Simulation summary

According to GGA-PBEsol, YTaN₂O(010) (Pmc2₁, orthorhombic) (12.2 Å thick film) has an ionization potential of 5.2 eV.

At the N12 level, Ba₂GeO₂S₂(010) (P2₁/m, monoclinic) (6.1 Å thick film) shows an ionization potential of 5.1 eV.

According to optB88-vdW, the (010) surface of Ga5AlP4As2 (Cm) (11.7 Å film) has an ionization potential of 5.4 eV.

According to GGA-PBEsol, a (100)-oriented slab of Na₄InBr₅ (roughly 14 Å in thickness, a {310} face of the cubic parent, outermost sodium substituted with potassium) has an ionization potential of 3.6 eV.

According to r²SCAN, HgZnS₂(100) (Pmn2₁, orthorhombic) (9.8 Å thick film) has an ionization potential of 6.0 eV.

According to GGA-PBEsol, In₂O₃(11-20) (R-3, rhombohedral) (11.1 Å thick film) has an ionization potential of 6.8 eV. Experimentally, In2O3 (Ia-3) has an ionisation energy of 8.15 eV.

According to GGA-PBEsol, GdCuOSe(100) (P4/nmm, tetragonal) (3.9 Å thick film) has an ionization potential of 4.1 eV.

At the HISS level, YNbN₂O(010) (Pmc2₁, orthorhombic) (12.3 Å thick film) shows an ionization potential of 6.2 eV.

According to rVV10, a sheet of PtSe2 (R-3m) (1 layer) has an ionization potential of 5.8 eV.

At the HISS level, a sheet of TiS2I2 (P-1) (2 layers) shows an ionization potential of 6.7 eV.

At the r²SCAN level, Gd₂Si₂O₇(010) (P2₁/c, monoclinic) (5.5 Å thick film) shows an ionization potential of 6.0 eV.

According to HSE, InBP₂(11-20) (R3m, rhombohedral) (9.1 Å thick film) (remark: doubtful: this k-mesh is coarse for a metal) has an ionization potential of 5.2 eV.

At the r²SCAN level, InP(110) (10.4 Å thick film) shows an ionization potential of 5.4 eV. In the lab, it shows an ionisation energy of 5.69 eV (zincblende, (110) face, 300 K, photoemission).

At the WC level, Ba₂NH(11-20) (P-3m1, trigonal) (9.6 Å thick film) shows an ionization potential of 1.9 eV.

At the HSE level, the (010) surface of Rb2SrSn2Se4 (C2/m) (4.2 Å film) shows an ionization potential of 4.8 eV.

According to HISS, TiVO₄(110) (I4₁md, tetragonal) (11.4 Å thick film) has an ionization potential of 7.4 eV.

According to r²SCAN, LaCrS₃(010) (Pnma, orthorhombic) (7.5 Å thick film) has an ionization potential of 5.4 eV.

According to mTASK, BaZrWN₄(110) (P2₁/m, monoclinic) (8.0 Å thick film) (remark: doubtful: the cells may differ in a second way, such as a distortion that only some of them made, so their differences needn't come from the stated change) has an ionization potential of 3.2 eV.

At the r2SCAN+rVV10 level, CdSnZn₂Te₄(100) (I-4, tetragonal) (16.3 Å thick film) shows an ionization potential of 5.3 eV.

According to MS1, LaAl₃O₆(001) (C2/c, monoclinic) (5.4 Å thick film) has an ionization potential of 5.4 eV.

At the GGA-PBEsol level, a vanadium-on-Hf substitution in a sheet of Hf₃S₄Se₂ (substituted fraction x = 1/12) shows an ionization potential of 5.8 eV.

According to DFT-LDA, CsTlCu₂Cl₄(010) (I222, orthorhombic) (7.9 Å thick film) has an ionization potential of 6.0 eV.

According to SCAN+rVV10, CsK₂At₃(10-10) (P-3m1, trigonal) (18.1 Å thick film) has an ionization potential of 4.7 eV.

According to HSE, a (11-20)-oriented slab of FrZnBi (roughly 9 Å in thickness, outermost Bi sites occupied by As) has an ionization potential of 3.6 eV.

At the r²SCAN level, hexagonal CdTe(10-10) (11.9 Å thick film) shows an ionization potential of 5.5 eV. Measurements on CdTe (F-43m) find an ionisation energy of 5.78 eV.

According to BEEF-vdW, InGaB₂As₄(010) (P1, triclinic) (3.7 Å thick film) has an ionization potential of 5.4 eV.

At the HISS level, Cr₂MnZnF₈(100) (C2/m, monoclinic) (6.8 Å thick film) (remark: not the ground state) shows an ionization potential of 4.9 eV.

According to HSEsol, MgCd₂STe₂(11-20) (P3m1, trigonal) (11.0 Å thick film) has an ionization potential of 6.1 eV.

At the r2SCAN+rVV10 level, Pb₄GeTe₅(110) (I4, tetragonal) (14.2 Å thick film) shows an ionization potential of 4.7 eV.

At the DFT-LDA level, B-Ta₂O₅(001) (13.4 Å thick film) shows an ionization potential of 8.7 eV.

At the GGA-PBEsol level, CdHgS₂(100) (P-4m2, tetragonal) (6.2 Å thick film) shows an ionization potential of 5.7 eV.

According to r²SCAN, the (001) surface of RbCdGeAs2 (P-1) (12.2 Å film) has an ionization potential of 4.3 eV.